Simulation summary

At the PBE level, CrFe3O6 (chromium iron oxide) (space group R3) shows a net magnetic moment of 0.2 μB/atom.
According to PBE, L12 Fe3Ge has a net magnetic moment of 1.6 μB/atom. In experiments on it, the saturation moment per atom is 1.65 μB (cubic).
According to SCAN, HfCrN2 (hafnium chromium nitride) (space group P-3m1) has a net magnetic moment of 0.6 μB/atom.
At the PBE+U level, Gd4HfSb9 (space group P4/n) shows a net magnetic moment of 0.0 μB/atom.